First-principles data

- Ba3P2Se8 [P21/c], H interstitial (H_i): r²SCAN+rVV10 with HSE06 band edges no. of unpaired electrons for defect charge +1 0.00, no. of unpaired electrons for defect charge 0 1, no. of unpaired electrons for defect charge -1 0.00
- CsAsSe2 [Pbca], substitutional Sn impurity at the As site (SnAs): r²SCAN+rVV10 with HSE06 band edges (remark: further charges may be stable) no. of unpaired electrons for defect charge 0 1, no. of unpaired electrons for defect charge -1 0.00
- CsAgCl2 [Cmcm], Cl self-interstitial (Cl_i): r²SCAN+rVV10 with HSE06 band edges (remark: further charges may be stable) no. of unpaired electrons for defect charge 0 1, no. of unpaired electrons for defect charge -1 0.00
- orthorhombic BaF2, substitutional La impurity at the Ba site (LaBa): r²SCAN with HSE06 band edges (remark: further charges may be stable) no. of unpaired electrons for defect charge +1 0.00, no. of unpaired electrons for defect charge 0 1